First-principles data

BaAg2VS4 (I222) by DFT (PBEsol) -> net magnetic moment 0.13 μB/atom
Ti2CrFe (Fm-3m) by v2-sregTM -> net magnetic moment 0.41 μB/atom
paramontroseite vanadium dioxide (Pnma, No. 62), +2% biaxial strain in the (001) plane, other dimensions held by optPBE-vdW -> net magnetic moment 0.33 μB/atom
YCuMnGe2 (I-4m2), +1.5% uniaxial strain along [110], other dimensions held by DFT (r2SCAN) -> net magnetic moment 0.75 μB/atom
MnRb2CsO4 (I-4, No. 82) by PBEsol+SOC -> net magnetic moment 0.25 μB/atom
MnKS2 (I-4m2, No. 119) by PBEsol+SOC (remark: not the ground state) -> net magnetic moment 1.00 μB/atom
Cu2NiSiS3Te (Cm) by r²SCAN+rVV10 -> net magnetic moment 0.25 μB/atom
WMnB4 (Immm, No. 71) by OFR2 -> net magnetic moment 0.51 μB/atom